Simulation summary

formula; symmetry; system; theory; remark; substitution energy E_sub [eV]
CrCsSe2; R-3m, rhombohedral; P at the Se position (PSe), 1 in 14; r2SCAN+rVV10; doubtful: it includes the strain energy of another functional's geometry; 2.00
ordered In1.5Al0.5Se3; Cm, monoclinic; P at the Se position (PSe) (site 2 of 6), 1 in 18; MS-PBEl; doubtful: it includes the strain energy of another functional's geometry; 2.09
GaLa3; P6_3/mmc, hexagonal; Si at the Ga position (SiGa), 1 in 6; r2SCAN+SOC; -; -0.16
HfY2N3; I4/mmm, tetragonal; Ta at the Y position (TaY), 1 in 10; PBEsol; -; 1.40
CoInSb; F-43m, cubic; Ir at the Co position (IrCo), 1 in 8; GAM; -; -0.60
Sn2RhLa; R-3m, rhombohedral; Ag at the Rh position (AgRh), 1 in 8; r2SCAN; -; 0.98
chalcopyrite-type SnZnP2; -; Pd at the Sn position (PdSn), 1 in 8; r2SCAN; doubtful; 1.43
kesterite ZnCu2GeTe4; -; Zr at the Zn position (ZrZn), 1 in 4; r2SCAN+rVV10; doubtful: it includes the strain energy of another functional's geometry; 0.26